r²SCAN on HSE06 geometries predicts that zinc on the yttrium site in C-type yttrium oxide (charge +2, spin 3/2, on the Y site with 6 O at a mean 2.28 Å, about C3 symmetry, nucleus: O with 1 Zn at 1.94 Å and 3 Y at 2.30 to 2.36 Å, 2.91 Å from the atom with the most spin, mean of 3 alike) (remark: a lower, rearranged state exists; the ground state is unsure; in a test radical the isotropic part was over 25% off the all-electron value) has a ¹⁷O A_iso of -2.84 MHz and an A_dip(¹⁷O) (A∥ = A_iso + 2A_dip) of -3.16 MHz.

DD-PBE0 on HSE06 geometries gives S on O's site next to S on O's site in beta-Ga2O3 [C2/m] (charge +1, spin 1/2, on the O site with 3 Ga at a mean 1.91 Å and the O site with 3 Ga at a mean 1.91 Å, about Ci symmetry, nucleus: O with 3 Ga at 1.84 to 1.93 Å, 3.15 Å from the atom with the most spin, mean of 2 alike) (remark: this charge is never the stable one) a ¹⁷O A_iso of -22.6 MHz, an A_dip(¹⁷O) (A∥ = A_iso + 2A_dip) of -4.30 MHz, a ¹⁷O nuclear quadrupole coupling e²Qq/h of 6.85 MHz and a spin density integrated over the atom's Voronoi cell of 0.029 electrons.

r²SCAN on HSE06 geometries predicts that barium on the hafnium site complexed with an oxygen-site vacancy in monoclinic hafnium oxide [P2_1/c] (charge -1, spin 1/2, on the O site with 3 Hf at a mean 2.08 Å, about C1 symmetry, nucleus: O with 4 Hf at 2.14 to 2.29 Å, 2.14 Å from the atom with the most spin) (remark: in a test radical the isotropic part was over 25% off the all-electron value) has a ¹⁷O A_iso of -26.3 MHz and an A_dip(¹⁷O) (A∥ = A_iso + 2A_dip) of -2.34 MHz.

PBEsol on HSE06 geometries gives titanium on the magnesium site complexed with a magnesium-site vacancy in rock-salt magnesium oxide (charge -1, spin 1/2, about Cs symmetry, nucleus: O with 5 Mg at 2.10 to 2.13 Å and 1 Ti at 2.17 Å, 2.17 Å from the atom with the most spin) a ¹⁷O A_iso of 1.75 MHz, an A_dip(¹⁷O) (A∥ = A_iso + 2A_dip) of -2.54 MHz, a ¹⁷O nuclear quadrupole coupling e²Qq/h of -0.76 MHz and a spin density integrated over the atom's Voronoi cell of 0.020 electrons.

PBEsol on HSE06 geometries gives cobalt on the aluminum site in alpha-alumina (charge +1, spin 1/2, about C3 symmetry, nucleus: O with 3 Al at 1.88 to 2.01 Å and 1 Co at 1.90 Å, 1.9 Å from the atom with the most spin, mean of 3 alike) a ¹⁷O A_iso of -0.98 MHz, an A_dip(¹⁷O) (A∥ = A_iso + 2A_dip) of 2.81 MHz, a ¹⁷O nuclear quadrupole coupling e²Qq/h of -4.67 MHz and a spin density integrated over the atom's Voronoi cell of 0.000 electrons.

PBEsol on HSE06 geometries predicts that ruthenium on the zirconium site in m-zirconia (charge -1, spin 1/2, about C1 symmetry, nucleus: O with 3 Zr at 2.13 to 2.28 Å and 1 Ru at 2.23 Å, 2.23 Å from the atom with the most spin) has a ¹⁷O A_iso of -5.89 MHz, an A_dip(¹⁷O) (A∥ = A_iso + 2A_dip) of -2.37 MHz, a ¹⁷O nuclear quadrupole coupling e²Qq/h of -2.21 MHz and a spin density integrated over the atom's Voronoi cell of 0.015 electrons.

DD-PBE0 on HSE06 geometries predicts that indium on the tin site complexed with antimony on the tin site in rutile tin dioxide (charge +1, spin 1/2, about Cs symmetry, nucleus: O with 2 Sn at 2.15 to 2.17 Å and 1 In at 2.28 Å, with the most spin) has a ¹⁷O A_iso of -51.5 MHz, an A_dip(¹⁷O) (A∥ = A_iso + 2A_dip) of -131 MHz, a ¹⁷O nuclear quadrupole coupling e²Qq/h of -13.5 MHz and a spin density integrated over the atom's Voronoi cell of 0.893 electrons.

r²SCAN on HSE06 geometries predicts that osmium on the titanium site in tetragonal strontium titanate (charge +3, spin 1/2, about C1 symmetry, nucleus: O with 2 Ti at 1.89 to 2.02 Å and 4 Sr at 2.74 to 2.78 Å, 4.35 Å from the atom with the most spin) (remark: some of the distortion may be the host's own; in a test radical the isotropic part was over 25% off the all-electron value) has a ¹⁷O A_iso of -1.74 MHz and an A_dip(¹⁷O) (A∥ = A_iso + 2A_dip) of -1.41 MHz.

hybrid DFT (HSE06) gives Al on Ge's site in α-quartz GeO2 [P3121] (charge 0, spin 1/2, about C1 symmetry, nucleus: O with 1 Ge at 1.82 Å and 1 Al at 1.87 Å, with the most spin) (remark: HSE06, which gave the structure, may spread the hole too far) a ¹⁷O A_iso of -47.0 MHz, an A_dip(¹⁷O) (A∥ = A_iso + 2A_dip) of -121 MHz, a ¹⁷O nuclear quadrupole coupling e²Qq/h of -12.3 MHz, a ηQ of 0.81, a spin density integrated over the atom's Voronoi cell of 0.810 electrons and a Ns↑ − Ns↓ in the atom's PAW sphere of 0.012 electrons.

r²SCAN on HSE06 geometries gives aluminum on the hafnium site complexed with lanthanum on the hafnium site in HfZrO4 (HZO) [Pc] (polar orthorhombic phase, Hf and Zr in alternate (001) planes, charge -1, spin 1/2, about C1 symmetry, nucleus: O with 2 Hf at 2.05 to 2.13 Å and 1 Zr at 2.17 Å, 4.86 Å from the atom with the most spin) (remark: this charge is never the stable one; in a test radical the isotropic part was over 25% off the all-electron value) a ¹⁷O A_iso of -5.44 MHz and an A_dip(¹⁷O) (A∥ = A_iso + 2A_dip) of -4.56 MHz.

PBEsol on HSE06 geometries gives manganese on the lanthanum site in hexagonal lanthanum oxide [P-3m1] (charge +2, spin 1, about C3v symmetry, nucleus: O with 1 Mn at 1.73 Å and 3 La at 2.46 Å, 1.73 Å from the atom with the most spin) a ¹⁷O A_iso of -1.72 MHz, an A_dip(¹⁷O) (A∥ = A_iso + 2A_dip) of 6.57 MHz, a ¹⁷O nuclear quadrupole coupling e²Qq/h of -5.49 MHz and a spin density integrated over the atom's Voronoi cell of 0.092 electrons.

hybrid DFT (HSE06) gives cobalt on the titanium site in anatase (titanium dioxide) (charge +2, spin 3/2, about C1 symmetry, nucleus: O with 3 Ti at 1.91 to 2.00 Å, 4.21 Å from the atom with the most spin, mean of 2 alike) (remark: a lower, rearranged state exists) a ¹⁷O A_iso of -2.34 MHz, an A_dip(¹⁷O) (A∥ = A_iso + 2A_dip) of -1.84 MHz, a spin density integrated over the atom's Voronoi cell of 0.029 electrons, a Ns↑ − Ns↓ in the atom's PAW sphere of 0.001 electrons and a p-orbital spin population in the atom's PAW sphere of 0.026 electrons.